Computed values

r²SCAN+rVV10 gives cubic ZnAl₂O₄ (110) on top of cubic Si (110) a W_sep of 1.69 J/m², a minimum atom–atom distance between film and substrate of 1.73 Å and an interfacial dipole of -0.883 eV. r²SCAN+rVV10 gives cubic Au (110) on top of cubic ZnGa₂O₄ (110), fit 3 (remark: this method failed a lab check: work of separation) a W_sep of 0.999 J/m². r²SCAN+rVV10 with HSE06 band edges gives cubic ZnS (110) on orthorhombic SiS₂ (010) a ΔE_v (ZnS relative to SiS₂) of 0.175 eV and a ΔE_c (ZnS relative to SiS₂) of -0.297 eV. r²SCAN+rVV10 gives cubic Ac (110) on top of rhombohedral B (11-20), fit 2 a minimum atom–atom distance between film and substrate of 2.65 Å and an interfacial dipole of -0.998 eV.